Simulation summary

LiSr2AgO4 [P4/mmm], +3% uniaxial strain along [001], other dimensions held by AM05 → energy relative to the unstrained structure 6.243 meV per atom, tension-positive uniaxial stress 4.668 GPa
hafnium trisulfide [P2₁/m], shear strain of +3.6% between the [100] and [010] directions by DFT (LDA) → energy relative to the unstrained structure 2.781 meV per atom, shearing stress 1.298 GPa
MoPt2 [Immm], +1.6% biaxial strain in the (100) plane, other dimensions held by PET-OMat-S (machine-learned potential) → energy relative to the unstrained structure 14.54 meV per atom, ⟨σ_∥⟩ (tension positive) 9.155 GPa
CrCu₂S₄ [P4̄2m], biaxial ε_∥ = -1%, (001) plane by r2SCAN+rVV10 → energy relative to the unstrained structure 1.680 meV per atom, ⟨σ_∥⟩ (tension positive) -1.375 GPa